Computed values

With HSE06, we obtain for the Zn-Sn pair (Zn(Ga)–Sn(In)) in InGaZnO4 (IGZO) (P2/m, No. 10) (an ordered alloy) (remark: shallow levels aren't counted) a maximum stable defect charge q of 1 e and a minimum stable charge of 0 e.